With r2SCANh, we obtain for Bi2Na3Rb2Cs (R-3m, #166) a computed minimum direct band gap of 0.818 eV.
With r2SCAN, we obtain for Pb7Si (P-43m) a volume of 38.7 Å³/atom.
Calculations on ordered Sn0.25Ge0.125Si0.625 (P3m1, #156) with PET-OMat-S (machine-learned potential) yield a lowest Γ-point phonon frequency excluding acoustic modes (imaginary reported as negative) of 46.01 cm^-1, an average κL at 300 K of 31.20 W m⁻¹ K⁻¹, an in-plane (⊥ c) lattice thermal conductivity at 300 K of 36.31 W m⁻¹ K⁻¹, a lattice thermal conductivity in the c direction at 300 K of 20.97 W m⁻¹ K⁻¹ and a lattice thermal conductivity (κxx + κyy + κzz)/3 at 300 K with one isotope per element of 34.51 W m⁻¹ K⁻¹.
Calculations on MoWTaAs3 (R3, #146) (keeping the TaWMoP3 lattice) with PBEsol yield a lowest Γ-point phonon frequency excluding acoustic modes (imaginary reported as negative) of 135.2 cm^-1.
With PBEsol, we obtain for MgZr3C (Pm-3m) a lowest Γ-point phonon frequency excluding acoustic modes (imaginary reported as negative) of 173.3 cm^-1.
Calculations on NbTiZr2Ge2 (P-4m2, #115) with LAK (remark: doubtful: it includes the strain energy of another functional's geometry) yield a ΔEf of -0.74 eV/atom.
With r2SCAN, we obtain for chalcopyrite ZnSnAs2 (I-42d) (remark: without LO-TO splitting) a highest-frequency Γ mode without LO–TO splitting of 236 cm^-1.
Calculations on YGa2AlN4 (Pm) with r2SCAN yield a computed energy band gap of 1.70 eV.